First-principles data

According to GGA-PBEsol, a neutral osmium self-interstitial in CsOs2O6 [I4_1/amd, no. 141] (36-site supercell) (remark: doubtful: the average over energy may be far from the value at the Fermi level itself, and can even change the other way) has a density of states N(E) averaged over approximately EF ± 0.4 eV of 0.508 states/eV per atom.

According to GGA-PBE, Na2CdPb [F-43m, no. 216] has a density of states N(E) averaged over approximately EF ± 0.4 eV of 0.200 states/eV per atom.

According to GGA-PBEsol, a silicon atom occupying an aluminum lattice site in RuCuAl2 [P4/mmm, no. 123] (1 of 16 replaced) has a density of states N(E) averaged over approximately EF ± 0.4 eV of 0.298 states/eV per atom.

According to GGA-PBE, antiperovskite Ti3TlC has a density of states N(E) averaged over approximately EF ± 0.4 eV of 0.770 states/eV per atom.

At the r2SCAN meta-GGA level, a gallium atom occupying a silicon lattice site in Si4C3Ge [P-43m, no. 215] (1 of 32 replaced) shows a density of states N(E) averaged over approximately EF ± 0.4 eV of 0.124 states/eV per atom.

At the LDA (VWN) level, TiNbC2 [P4/mmm, no. 123] shows a density of states N(E) averaged over approximately EF ± 0.4 eV of 0.311 states/eV per atom.

At the r2SCAN meta-GGA level, TiW2NbSi4 [Pmm2, no. 25] shows a density of states N(E) averaged over approximately EF ± 0.4 eV of 0.442 states/eV per atom.

At the WC level, Li2MgBi [P4/mmm] shows a density of states N(E) averaged over approximately EF ± 0.4 eV of 0.248 states/eV per atom.

According to GGA-PBE, Au substituting for Ni (next to 4 Fe, 4 Ni and 4 Pt) in MnFe2Pt4Ni5 [P4mm] (20% Au) has a density of states N(E) averaged over approximately EF ± 0.4 eV of 0.907 states/eV per atom, a spin polarization near the Fermi level of -38.51 %, a net spin magnetization integrated over the cell of 13.47 μB and a largest local magnetic moment (spin contribution) of 3.366 μB.

At the GGA-PBEsol level, Co5Pt4Pd [P4/mmm, no. 123] shows a density of states N(E) averaged over approximately EF ± 0.4 eV of 1.190 states/eV per atom, a spin polarization near the Fermi level of -58.66 % and a largest local magnetic moment (spin contribution) of 1.850 μB.

At the revPBE level, Sr4Sn2BiSbP4 [I4mm] shows a density of states N(E) averaged over approximately EF ± 0.4 eV of 0.285 states/eV per atom.

At the r2SCAN meta-GGA level, TiTaAl4 [P2/m, no. 10] shows a density of states N(E) averaged over approximately EF ± 0.4 eV of 0.385 states/eV per atom.

At the GGA-PBEsol level, a nickel atom occupying a cobalt lattice site (13-fold site) in Fe5Co4Pt [P4/mmm, no. 123] (25% Ni doping) shows a density of states N(E) averaged over approximately EF ± 0.4 eV of 0.920 states/eV per atom, a spin polarization near the Fermi level of -56.72 %, a net spin magnetization integrated over the cell of 19.73 μB and a largest local magnetic moment (spin contribution) of 2.803 μB.

According to RPBE, VNbO4 [P-42_1m, no. 113] has a density of states N(E) averaged over approximately EF ± 0.4 eV of 0.360 states/eV per atom, a spin polarization near the Fermi level of 93.56 % and a largest local magnetic moment (spin contribution) of 1.701 μB.

According to RPBE, WMoGe2Si2 [Amm2, no. 38] has a density of states N(E) averaged over approximately EF ± 0.4 eV of 0.188 states/eV per atom.

According to GGA-PBE, testibiopalladite (PdSbTe) has a density of states N(E) averaged over approximately EF ± 0.4 eV of 0.444 states/eV per atom.

According to r2SCAN meta-GGA, a neutral phosphorus-on-niobium antisite defect (site 1 of 3) in TaNb3AsP3 [Cm, no. 8] (24-site supercell) has a density of states N(E) averaged over approximately EF ± 0.4 eV of 0.364 states/eV per atom.

According to GGA-PBE, a tantalum atom occupying a niobium lattice site in NbMoN2 [Pmm2, no. 25] (1 of 8 replaced) has a density of states N(E) averaged over approximately EF ± 0.4 eV of 0.404 states/eV per atom.

At the GGA-PBEsol level, ZnSiBi2 [I-42d, no. 122] shows a density of states N(E) averaged over approximately EF ± 0.4 eV of 0.096 states/eV per atom.

At the GGA-PBEsol level, a zinc atom occupying a palladium lattice site (site 1 of 2) in Pd3Ni4Ge4Si [Fmm2, no. 42] (1 of 6 replaced) shows a density of states N(E) averaged over approximately EF ± 0.4 eV of 0.457 states/eV per atom.

At the r2SCAN meta-GGA level, an oxygen atom occupying a nitrogen lattice site (site 2 of 4) in Hf3Nb5N8 [Pmm2, no. 25] (1 of 16 replaced) shows a density of states N(E) averaged over approximately EF ± 0.4 eV of 0.276 states/eV per atom.

At the GGA-PBE level, Sr4PtAu3As4 [P6_3/mmc, no. 194] shows a density of states N(E) averaged over approximately EF ± 0.4 eV of 0.178 states/eV per atom.

According to GFN1-xTB (tight binding), a neutral selenium monovacancy (site 4 of 7) in Nb2Mo2SSe7 [P3m1, no. 156] (36-site supercell) (remark: doubtful: it relaxed to a cell whose proportions differ from the given one's by over 8%) has a density of states N(E) averaged over approximately EF ± 0.4 eV of 0.550 states/eV per atom.

At the GGA-PBEsol level, a germanium atom occupying an aluminum lattice site in A15 Nb3Al [Pm-3n, no. 223] (1 of 8 replaced) shows a density of states N(E) averaged over approximately EF ± 0.4 eV of 1.233 states/eV per atom.

At the GGA-PBEsol level, Mo substituting for Ti in C15 TiCo2 [Fd-3m] (1 in 8) shows a density of states N(E) averaged over approximately EF ± 0.4 eV of 1.447 states/eV per atom, a spin polarization near the Fermi level of -3.80 % and a largest local magnetic moment (spin contribution) of 0.135 μB.

According to r2SCAN meta-GGA, K substituting for Ba in BaPtP [P213] (1 in 8) has a density of states N(E) averaged over approximately EF ± 0.4 eV of 0.367 states/eV per atom.

According to GGA-PBEsol, Zr3TiPt4Si4 [Pm, no. 6] (remark: doubtful: the average over energy may be far from the value at the Fermi level itself, and can even change the other way) has a density of states N(E) averaged over approximately EF ± 0.4 eV of 0.335 states/eV per atom.

According to GGA-PBEsol, an iron atom occupying a titanium lattice site in Ba3TaTi2O9 [P2/m, no. 10] (1 of 4 replaced) (remark: doubtful) has a density of states N(E) averaged over approximately EF ± 0.4 eV of 0.118 states/eV per atom, a spin polarization near the Fermi level of -91.45 %, a net spin magnetization integrated over the cell of 4 μB and a largest local magnetic moment (spin contribution) of 3.496 μB.

At the GFN1-xTB (tight binding) level, a tantalum atom occupying a niobium lattice site in NbWS4 [P-6m2, no. 187] (1 of 4 replaced) shows a density of states N(E) averaged over approximately EF ± 0.4 eV of 0.462 states/eV per atom.

At the MS2 level, Mo3IrO8 [P2/m, no. 10] shows a density of states N(E) averaged over approximately EF ± 0.4 eV of 0.244 states/eV per atom, a spin polarization near the Fermi level of 89.07 % and a largest local magnetic moment (spin contribution) of 1.778 μB.

At the GGA-PBEsol level, a boron atom occupying a carbon lattice site in TiNbCN [P3m1, no. 156] (11.1% B doping) shows a density of states N(E) averaged over approximately EF ± 0.4 eV of 0.669 states/eV per atom.

According to GGA-PBEsol, Zr4CN [Cmmm, no. 65] has a density of states N(E) averaged over approximately EF ± 0.4 eV of 0.598 states/eV per atom.